Calculated properties

1. FeB2O4 (P-1, no. 2): r2SCAN+U net magnetic moment 0.0 μB/atom
2. Ca2Au2Pb (P4/mbm, no. 127), (110)-oriented surface, outermost layer half a layer of Pb, subsurface Ca: r²SCAN surface energy 0.8 J/m2